Calculated properties

At the rev-vdW-DF2 level, Sb2Se2Te in R-3m (at 1.5 GPa) (remark: doubtful: the gap is so narrow that the bands may be crossed or inverted) shows a calculated minimum direct band gap of 0.066 eV.
At the WC level, Cu₂HgPbS₂Te₂ in Fmm2, #42 (remark: doubtful: it includes the strain energy of another functional's geometry) shows a formation energy of -0.12 eV atom⁻¹.
At the HSE06 hybrid DFT level, Ba₂SrAl₂AsP₃ in Cm, #8 (remark: doubtful) shows a hole eff. mass (directional harmonic avg.) of 0.410 mₑ.
At the revTPSS level, LiBaAs in P6₃/mmc, #194 shows a formation energy of -1.07 eV atom⁻¹.
At the r2SCAN meta-GGA level, NiAg₃In₂ in P2/m, #10 shows a DOS within ~0.2 eV of EF of 0.333 states/eV per atom, a Drude ħω_p (rms average over x, y and z) of 6.605 eV and a direction-averaged resistivity scaling figure of merit (ρ0λ) of 10.80 10⁻¹⁶ Ω m².
According to DFT-LDA, Pb₄MgTeSe₄ in I4/m, #87 (remark: doubtful: it includes the strain energy of another functional's geometry) has a formation energy of -0.58 eV atom⁻¹.
According to r2SCAN+D3(BJ), LiS₈ in P1̄, #2 (remark: without LO-TO splitting) has a highest Γ-point phonon frequency of 713 1/cm.
At the LDA+SOC level, Ti3Mg2 in R-3m (-2.4% biaxial strain in the (0001) plane) shows a magnetization M of 0.33 μB/atom.